Calculated properties

| formula | symmetry | case | method | E_surf [J m-2] |
|---|---|---|---|---|
| Ga4Pt13Y6 | No. 229 | (211) face, terminated by half a layer of Ga, with Y beneath | r2SCAN meta-GGA | 1.68 |
| Cu2InSeS2 | Cc | (010) surface, ending in CuS over InSe | r2SCAN meta-GGA | 0.54 |
| β-Sn2P2O7 | P-1 | (010) surface, ending in Sn over O | r2SCAN meta-GGA | 0.44 |
| Y2C | No. 164 | (0001) face, Y-terminated, with C beneath | r2SCAN+rVV10 | 0.87 |
| PtSr2Ge | No. 11 | (10-1) face, Sr-terminated, with Sr and PtGe beneath | r2SCAN meta-GGA | 0.49 |
| GaCo4Mn2Si | No. 166 | (10-11) face, terminated by half a layer of Ga, with Co beneath | r2SCAN meta-GGA | 2.49 |
| GaZr3O | No. 63 | (130) face, Ga-terminated, with Zr beneath | r2SCAN meta-GGA | 1.57 |
| VS | No. 194 | (10-12) face, S-terminated, with 2 V beneath | r2SCAN meta-GGA | 1.22 |
| RhEuSi3 | No. 107 | (100) face, RhEuSi3-terminated, with RhEuSi3 beneath | r2SCAN meta-GGA | 1.17 |
| Sr6ScGaB6O18 | No. 148 | (31-42) face, terminated by 2 O, with Sr2B3O4 beneath | r2SCAN meta-GGA | 1.17 |
| Ag2Sn3Se4 | C2/m | (110) surface, ending in Sn over AgSe | r2SCAN+rVV10 | 0.39 |
| NbO | No. 221 | (111) face, terminated by half a layer of O, with Nb beneath | r2SCAN meta-GGA | 2.35 |